Calculated properties

compound  functional  remark  thermodynamic threshold energy at 0 K [eV]
Cl-loss channel forming Si(CF3)Cl2⁻ in DEA to gaseous Si(CF3)Cl3  r2SCAN-D4//ωB97X-D3(BJ)  not checked against measurements  1.80
the gas-phase dissociative ionization e⁻ + AsCl2(NHMe) → AsCl2⁺ + NHMe + 2 e⁻  PBE0-D3(BJ)//ωB97X-D3(BJ)  not checked against measurements  11.35